Calculated properties

crystal  space group  functional  result
AuLa2Mg4Pt  Amm2, #38  r²SCAN  per-atom electron population of the occupied La(5d) states 2.7; occupied La 5d band center relative to the Fermi level -1.91 eV; per-atom electron population of the occupied La(4f) states 0.2; occupied La 4f band center relative to the Fermi level -1.59 eV; per-atom electron population of the occupied Pt(5d) states 9.2; occupied Pt 5d band center relative to the Fermi level -3.46 eV
F6Hg3O2Zr  P-3m1, #164  r2SCAN+rVV10  per-atom electron population of the occupied F(2p) states 5.6; VBM-referenced center of mass of the occupied F 2p partial DOS -3.02 eV
LaRu2Zn2B  P4/mmm  r²SCAN  per-atom electron population of the occupied Zn(3d) states 9.9; occupied Zn 3d band center relative to the Fermi level -6.97 eV; per-atom electron population of the occupied B(2p) states 2.4; occupied B 2p band center relative to the Fermi level -3.32 eV
Ra2VSe4  P21/m  r2SCAN+rVV10  per-atom electron population of the occupied V(3d) states 3.7; VBM-referenced center of mass of the occupied V 3d partial DOS -2.52 eV; per-atom electron population of the occupied Se(4p) states 5.0; VBM-referenced center of mass of the occupied Se 4p partial DOS -2.65 eV
K2PbTe3O12  R-3m  r²SCAN  per-atom electron population of the occupied Te(5s) states 0.7; VBM-referenced center of mass of the occupied Te 5s partial DOS -9.75 eV; per-atom electron population of the occupied Te(5p) states 1.2; VBM-referenced center of mass of the occupied Te 5p partial DOS -5.64 eV; per-atom electron population of the occupied O(2p) states 5.0; VBM-referenced center of mass of the occupied O 2p partial DOS -2.26 eV
Ti2PdC  Cmcm  r²SCAN  per-atom electron population of the occupied Ti(3d) states 2.8; occupied Ti 3d band center relative to the Fermi level -2.42 eV; per-atom electron population of the occupied Pd(4d) states 9.3; occupied Pd 4d band center relative to the Fermi level -3.42 eV; per-atom electron population of the occupied C(2p) states 3.4; occupied C 2p band center relative to the Fermi level -3.50 eV
GaMg3Pd2Y3  P-62m, #189  r²SCAN  per-atom electron population of the occupied Ga(4p) states 3.4; occupied Ga 4p band center relative to the Fermi level -2.17 eV
Ba2Au3In4Sb  P-4m2  r²SCAN  per-atom electron population of the occupied In(5p) states 2.3; occupied In 5p band center relative to the Fermi level -2.80 eV; per-atom electron population of the occupied Sb(5s) states 1.6; occupied Sb 5s band center relative to the Fermi level -9.43 eV; per-atom electron population of the occupied Sb(5p) states 3.6; occupied Sb 5p band center relative to the Fermi level -3.28 eV
CoGaIrZn  F-43m, #216  r²SCAN  per-atom electron population of the occupied Co(3d) states 7.9; occupied Co 3d band center relative to the Fermi level -1.92 eV; per-atom electron population of the occupied Ir(5d) states 8.3; occupied Ir 5d band center relative to the Fermi level -2.98 eV; per-atom electron population of the occupied Zn(3d) states 9.9; occupied Zn 3d band center relative to the Fermi level -7.47 eV
C22H36N4O8  P-1, #2  r2SCAN+rVV10  per-atom electron population of the occupied C(2p) states 2.7; VBM-referenced center of mass of the occupied C 2p partial DOS -5.34 eV; per-atom electron population of the occupied H(1s) states 0.7; VBM-referenced center of mass of the occupied H 1s partial DOS -5.99 eV; per-atom electron population of the occupied O(2p) states 4.6; VBM-referenced center of mass of the occupied O 2p partial DOS -3.21 eV
PdSe5Y6  C2/m, #12  r²SCAN  per-atom electron population of the occupied Y(4d) states 2.1; per-atom electron population of the occupied Pd(4d) states 9.2; occupied Pd 4d band center relative to the Fermi level -3.61 eV; per-atom electron population of the occupied Se(4p) states 4.6; occupied Se 4p band center relative to the Fermi level -4.90 eV
Ge3Ni2  Pnma, #62  r²SCAN  per-atom electron population of the occupied Ni(3d) states 8.9; occupied Ni 3d band center relative to the Fermi level -2.47 eV; per-atom electron population of the occupied Ge(4s) states 1.5; occupied Ge 4s band center relative to the Fermi level -8.57 eV; per-atom electron population of the occupied Ge(4p) states 2.7; occupied Ge 4p band center relative to the Fermi level -3.82 eV
ordered Sc3CSe1.5S0.5  C2/m, #12  r²SCAN  per-atom electron population of the occupied S(3p) states 4.8; occupied S 3p band center relative to the Fermi level -5.48 eV
IrLaSc  P4/nmm, #129  r²SCAN  per-atom electron population of the occupied Ir(5d) states 8.1; occupied Ir 5d band center relative to the Fermi level -2.78 eV
Pt2Pu2Sn  P4/mbm, #127  r²SCAN  per-atom electron population of the occupied Sn(5s) states 1.3; occupied Sn 5s band center relative to the Fermi level -7.41 eV; per-atom electron population of the occupied Sn(5p) states 2.4; occupied Sn 5p band center relative to the Fermi level -2.74 eV
Cr5Se8Sn  Cm, #8  r²SCAN  per-atom electron population of the occupied Cr(3d) states 4.8; occupied Cr 3d band center relative to the Fermi level -2.68 eV; per-atom electron population of the occupied Sn(5s) states 1.9; occupied Sn 5s band center relative to the Fermi level -6.79 eV; per-atom electron population of the occupied Sn(5p) states 1.7; per-atom electron population of the occupied Se(4p) states 4.6
IrLaO4  P21/c, #14  r²SCAN  per-atom electron population of the occupied La(5d) states 1.1; occupied La 5d band center relative to the Fermi level -3.87 eV; per-atom electron population of the occupied La(4f) states 0.2; occupied La 4f band center relative to the Fermi level -2.76 eV; per-atom electron population of the occupied Ir(5d) states 6.4; occupied Ir 5d band center relative to the Fermi level -4.39 eV
Ca2GaNi  R3m, #160  r2SCAN+rVV10  per-atom electron population of the occupied Ni(3d) states 9.0; occupied Ni 3d band center relative to the Fermi level -1.74 eV; per-atom electron population of the occupied Ga(4s) states 1.6; occupied Ga 4s band center relative to the Fermi level -6.49 eV; per-atom electron population of the occupied Ga(4p) states 3.0; occupied Ga 4p band center relative to the Fermi level -2.21 eV
C8H7NdO9  P-1  r2SCAN+rVV10  per-atom electron population of the occupied O(2p) states 4.7; VBM-referenced center of mass of the occupied O 2p partial DOS -3.17 eV
BaAgAmS3  C2/m  r2SCAN+rVV10  per-atom electron population of the occupied Ag(4d) states 9.8; occupied Ag 4d band center relative to the Fermi level -3.69 eV; per-atom electron population of the occupied Ba(5p) states 6.0; occupied Ba 5p band center relative to the Fermi level -12.64 eV; per-atom electron population of the occupied Am(6d) states 2.0; per-atom electron population of the occupied Am(5f) states 6.4
Co2Pt5Rh5  C2/m, #12  r²SCAN  per-atom electron population of the occupied Co(3d) states 7.5; occupied Co 3d band center relative to the Fermi level -2.98 eV; per-atom electron population of the occupied Rh(4d) states 8.2; occupied Rh 4d band center relative to the Fermi level -2.85 eV; per-atom electron population of the occupied Pt(5d) states 8.9; occupied Pt 5d band center relative to the Fermi level -3.78 eV
PtSiTh  I41md, #109  r²SCAN  per-atom electron population of the occupied Si(3p) states 2.9; occupied Si 3p band center relative to the Fermi level -2.95 eV
beta-lead(II) oxide  Pbcm, #57  r2SCAN+rVV10  per-atom electron population of the occupied Pb(6s) states 1.7; VBM-referenced center of mass of the occupied Pb 6s partial DOS -5.76 eV; per-atom electron population of the occupied Pb(6p) states 1.2; VBM-referenced center of mass of the occupied Pb 6p partial DOS -2.37 eV; per-atom electron population of the occupied O(2p) states 4.9; VBM-referenced center of mass of the occupied O 2p partial DOS -2.08 eV
Br8Co2In  C2/m, #12  r2SCAN+U+rVV10  per-atom electron population of the occupied Co(3d) states 7.3; VBM-referenced center of mass of the occupied Co 3d partial DOS -3.47 eV; per-atom electron population of the occupied In(5s) states 0.9; VBM-referenced center of mass of the occupied In 5s partial DOS -6.00 eV; per-atom electron population of the occupied In(5p) states 1.5; per-atom electron population of the occupied Br(4p) states 5.4
L21 AlFeNi2  -  r²SCAN  per-atom electron population of the occupied Ni(3d) states 8.9; occupied Ni 3d band center relative to the Fermi level -2.37 eV; per-atom electron population of the occupied Fe(3d) states 6.6; occupied Fe 3d band center relative to the Fermi level -3.60 eV; per-atom electron population of the occupied Al(3p) states 2.8; occupied Al 3p band center relative to the Fermi level -4.09 eV
Y3Au2Ge4  C2/m  r²SCAN  per-atom electron population of the occupied Ge(4p) states 3.1; occupied Ge 4p band center relative to the Fermi level -3.47 eV
C8H14O2N2  P-1, #2  r2SCAN+rVV10  per-atom electron population of the occupied C(2p) states 2.7; VBM-referenced center of mass of the occupied C 2p partial DOS -4.62 eV; per-atom electron population of the occupied H(1s) states 0.6; VBM-referenced center of mass of the occupied H 1s partial DOS -4.67 eV; per-atom electron population of the occupied O(2p) states 4.7; VBM-referenced center of mass of the occupied O 2p partial DOS -2.70 eV
AgAu2Ba6P  R3, #146  r²SCAN  per-atom electron population of the occupied P(3p) states 5.0; occupied P 3p band center relative to the Fermi level -1.91 eV
AsCa2MgP  Cmc21, #36  r²SCAN  per-atom electron population of the occupied As(4s) states 1.8; VBM-referenced center of mass of the occupied As 4s partial DOS -9.71 eV; per-atom electron population of the occupied As(4p) states 5.0; VBM-referenced center of mass of the occupied As 4p partial DOS -1.46 eV; per-atom electron population of the occupied P(3p) states 5.0; VBM-referenced center of mass of the occupied P 3p partial DOS -1.58 eV
La3Zr7Ir4  C2/m  r²SCAN  per-atom electron population of the occupied La(5d) states 2.3; occupied La 5d band center relative to the Fermi level -1.91 eV; per-atom electron population of the occupied La(4f) states 0.2; occupied La 4f band center relative to the Fermi level -1.63 eV; per-atom electron population of the occupied Zr(4d) states 3.0; occupied Zr 4d band center relative to the Fermi level -1.96 eV
LiLaZn2Ge2  P-3m1  r²SCAN  per-atom electron population of the occupied La(5d) states 2.3; occupied La 5d band center relative to the Fermi level -2.75 eV; per-atom electron population of the occupied La(4f) states 0.2; occupied La 4f band center relative to the Fermi level -1.62 eV; per-atom electron population of the occupied Zn(3d) states 10; occupied Zn 3d band center relative to the Fermi level -7.86 eV
Ag2RuO4  C2/m  r²SCAN  per-atom electron population of the occupied Ag(4d) states 9.6; occupied Ag 4d band center relative to the Fermi level -3.27 eV; per-atom electron population of the occupied Ru(4d) states 5.6; occupied Ru 4d band center relative to the Fermi level -4.26 eV; per-atom electron population of the occupied O(2p) states 4.8; occupied O 2p band center relative to the Fermi level -3.95 eV